Computed values

Q: What does r²SCAN+rVV10 give for the etch step *RuOCl2 + *Cl → RuOCl3(g) (the Ru is an adatom, and takes Cl from the terrace) on Ru(101̄0) with a terrace Cl density of 1.1 per nm² (0.92 nm² cell) (remark: r2SCAN+rVV10's magnetism here may be an artefact)?
A: The Ru-Cl distance at the transition state (a bond that the reaction forms) is 3.31 Å, the Ru-Cl distance at the transition state (a bond that the reaction breaks) is 3.71 Å and the lower bound on the transition state's imaginary frequency is 68 cm-1.